{"compound": "WRuSi", "space_group": "F-43m, no. 216", "method": "DFT-r2SCAN", "G_VRH [GPa]": 89.66, "Young's modulus (Voigt–Reuss–Hill average) [GPa]": 239.3, "elastic stiffness constant C11 [GPa]": 325.3, "elastic stiffness constant C12 [GPa]": 198.8, "elastic stiffness constant C44 [GPa]": 113.3, "Poisson's ratio ν_H in the Hill approximation": 0.335}
{"compound": "wurtzite MgTe", "space_group": "P63mc", "method": "DFT (LDA)", "G_VRH [GPa]": 11.67, "Young's modulus (Voigt–Reuss–Hill average) [GPa]": 31.84, "elastic stiffness constant C11 [GPa]": 55.70, "elastic stiffness constant C12 [GPa]": 32.98, "elastic stiffness constant C13 [GPa]": 28.20}
{"compound": "VWCS", "space_group": "R3m, no. 160", "method": "PET-MAD-S 1.6 (machine-learned potential)", "G_VRH [GPa]": 70.05, "Young's modulus (Voigt–Reuss–Hill average) [GPa]": 185.5, "elastic stiffness constant C11 [GPa]": 240.0, "elastic stiffness constant C12 [GPa]": 105.8, "elastic stiffness constant C13 [GPa]": 151.7, "elastic stiffness constant C33 [GPa]": 325.0}
{"compound": "BSb", "space_group": "F-43m", "method": "DFT-PBEsol", "G_VRH [GPa]": 86.53, "Young's modulus (Voigt–Reuss–Hill average) [GPa]": 203.9, "elastic stiffness constant C11 [GPa]": 193.3, "elastic stiffness constant C12 [GPa]": 61.76, "elastic stiffness constant C44 [GPa]": 103.9}
{"compound": "MoP", "space_group": "P-6m2", "system": "at 4 GPa", "method": "PET-OMAD-S (machine-learned potential)", "G_VRH [GPa]": 119.4, "Young's modulus (Voigt–Reuss–Hill average) [GPa]": 306.7, "elastic stiffness constant C11 [GPa]": 326.1, "elastic stiffness constant C12 [GPa]": 142.1, "elastic stiffness constant C13 [GPa]": 200.8, "elastic stiffness constant C33 [GPa]": 455.3}
{"compound": "InGaN2", "space_group": "R-3m, no. 166", "system": "biaxial ε_∥ = -1%, (0001) plane", "method": "DFT-PBEsol", "G_VRH [GPa]": 109.7, "Young's modulus (Voigt–Reuss–Hill average) [GPa]": 281.0, "elastic stiffness constant C11 [GPa]": 369.2, "elastic stiffness constant C12 [GPa]": 167.7, "elastic stiffness constant C13 [GPa]": 104.3}
{"compound": "CsCl-type CsBr", "measured": "shear modulus = 8.8 GPa, Young's modulus = 23 GPa (cubic, 293 K, polycrystal average from single-crystal data), C11 = 30.63 GPa (CsCl type, single crystal, 298 K), C12 = 8.07 GPa (CsCl type, single crystal, 298 K), C44 = 7.49 GPa (cubic, single crystal, 298 K), Poisson's ratio = 0.262 (polycrystal, 260 K, Hill average computed from single-crystal elastic constants)", "method": "PET-OMAD-S (machine-learned potential)", "G_VRH [GPa]": 9.07, "Young's modulus (Voigt–Reuss–Hill average) [GPa]": 22.75, "elastic stiffness constant C11 [GPa]": 30.14, "elastic stiffness constant C12 [GPa]": 8.05, "elastic stiffness constant C44 [GPa]": 7.95, "Poisson's ratio ν_H in the Hill approximation": 0.254}
{"compound": "BaMg2SbAs", "space_group": "C2/m, no. 12", "method": "DFT-PBEsol", "G_VRH [GPa]": 29.72, "Young's modulus (Voigt–Reuss–Hill average) [GPa]": 72.65, "highest Gamma-point phonon wavenumber of the calculated cell [cm-1]": 280.9, "ΔH_mix relative to BaMg2Sb2 (P-3m1) and BaMg2As2 (P-3m1) [meV atom⁻¹]": 14.27, "Poisson's ratio ν_H in the Hill approximation": 0.222, "polycrystalline longitudinal elastic wave velocity v_l [km s⁻¹]": 4.354}